SevenNet-l3i5 (machine-learned potential) run on WTiSi3C5 (P3m1), -2.4% uniaxial strain along [11-20] finished: lowest zone-centre optic mode frequency (negative when imaginary) = 51.98 cm^-1
HSE06 run on SrSn5 (P6/mmm), on the lattice of SrIn5 finished: lowest zone-centre optic mode frequency (negative when imaginary) = -26.10 cm^-1